Formula	Space group	Case	Theory	Result
tetragonal Y2Ge2O7	-	-	HSE06 hybrid DFT	computed band gap E_g 5.9 eV
CaY7Ag2Si6As4	R3m	(10-14)-oriented surface	r2SCAN meta-GGA	surface energy 1.1 J m⁻²